[DFT (PBE)] Fe3Co4Ni2Si3 (space group #164): magnetic moment = 1.12 μB per atom